diamond cubic Si, B_{Si}–C_{i} center, charge 0, spin 1/2, about C2v symmetry, nucleus: Si with 4 Si at 2.34 to 2.36 Å, 6.57 Å from the atom with the most spin, mean of 4 alike | hybrid DFT (HSE06) | Voronoi spin population of the atom 0.005 electrons | l = 0 projected spin population in the atom's PAW sphere 0.001 electrons | p-orbital spin population in the atom's PAW sphere 0.001 electrons